Computed values

H interstitial near the Al₂SiO₅/GaN(0001) interface, N-face (0001̄) GaN/Al₂SiO₅ interface 2, 5.1 Å on the GaN side, bonded to 1 N in charge state +1, to 3 Ga in charge state -1
functional: TASK
remark: one site in one model; shallow levels aren't counted
energetically favoured charge state with EF at the top of the GaN valence band: 1 e
stable charge state for the Fermi level at the GaN conduction band minimum: -1 e

a Ga vacancy near the interface of SiO2 on GaN(1-100), 6.3 Å into the GaN from interface 1, at a site bonded to 4 N
functional: DFT-r2SCAN
remark: one site in one model; shallow levels aren't counted; the defect moves or rebonds away from this site
energetically favoured charge state with EF at the top of the GaN valence band: 3 e
stable charge state for the Fermi level at the GaN conduction band minimum: -3 e

a Ga dangling bond (backed by three N) with added S near the interface of Si3N4 on the polar faces of GaN, 0.6 Å into the GaN from interface 1, the Ga face, (0001), of GaN against Si3N4
functional: DFT-r2SCAN
remark: one site in one model; shallow levels aren't counted; a lower structure may be missing; the passivant also bonds to other atoms; its rebonding leaves an atom further out short of a bond
energetically favoured charge state with EF at the top of the GaN valence band: 2 e
stable charge state for the Fermi level at the GaN conduction band minimum: -1 e

gallium vacancy near the heterointerface of pseudomorphic Al₀.₂₅Ga₀.₇₅N grown on GaN(0001), 4.2 Å into the Al0.25Ga0.75N from interface 1, the Ga face, (0001), of GaN against Al0.25Ga0.75N
functional: DFT-r2SCAN
remark: one site in one model; shallow levels aren't counted; the defect moves or rebonds away from this site
energetically favoured charge state with EF at the top of the GaN valence band: 3 e
stable charge state for the Fermi level at the GaN conduction band minimum: -3 e